First-principles data

Crystal  System  Functional  Remark  Result
free-standing HfO2 slab (parent phase: polar orthorhombic Pca21, orientation: (101), cation layers: 12)  polar axis ∥ c, H2O adsorbed on both sides (3 per side per 36 Å² cell), the positive side losing 1 H⁺ per cell to the negative side  r2SCAN+rVV10  not checked against measurements  layer-averaged bond length for cation layer 7 (layer 1 at the positive polar face) 2.131 Å; layer-averaged bond length for cation layer 8 (layer 1 at the positive polar face) 2.131 Å; layer-averaged bond length for cation layer 9 (layer 1 at the positive polar face) 2.131 Å; layer-averaged bond length for cation layer 10 (layer 1 at the positive polar face) 2.131 Å; layer-averaged bond length for cation layer 11 (layer 1 at the positive polar face) 2.133 Å; layer-averaged bond length for cation layer 12 (layer 1 at the positive polar face) 2.111 Å
free-standing ZrO2 slab (parent phase: polar orthorhombic Pca21, orientation: (101), cation layers: 8)  polar axis [001], clean surfaces, cell relaxed in plane, unrelaxed areas, surfaces named by the polarization before relaxation  r2SCAN+rVV10  not checked against measurements; the film left that phase as it relaxed, and what it became depends on the search  layer-averaged bond length for cation layer 7 (layer 1 at the positive polar face) 2.127 Å; layer-averaged bond length for cation layer 8 (layer 1 at the positive polar face) 2.130 Å
free-standing Hf0.5Zr0.5O2 slab (parent phase: polar orthorhombic Pca21, orientation: (011), cation layers: 8)  polar c axis, layer-by-layer Hf/Zr ordering, 5 adsorbed H2O per face per 37 Å² surface unit cell  r2SCAN+rVV10  not checked against measurements  layer-averaged bond length for cation layer 7 (layer 1 at the positive polar face) 2.129 Å; layer-averaged bond length for cation layer 8 (layer 1 at the positive polar face) 2.126 Å